Computed values

I41/amd HfSiO4(100) on C2/m Gd3BiO3(001) by r2SCAN+rVV10 with HSE06 band edges (remark: 4f levels left out) -> valence offset (film less substrate) -6.17 eV, conduction offset (film less substrate) 0.501 eV
cubic PbS (100)/cubic CsPbBr3 (100) by r2SCAN+rVV10 with HSE06 band edges -> valence offset (film less substrate) 0.164 eV, conduction offset (film less substrate) -0.414 eV
Pa-3 ZnSe2(100) on P4mm BaTiO3(100) by r2SCAN+rVV10 with HSE06 band edges -> valence offset (film less substrate) 1.87 eV, conduction offset (film less substrate) 0.239 eV
cubic Cs2PbCl6 (111)/rhombohedral Sb2Te2Se (0001) by r2SCAN+rVV10 with HSE06 band edges -> valence offset (film less substrate) -2.39 eV, conduction offset (film less substrate) -0.171 eV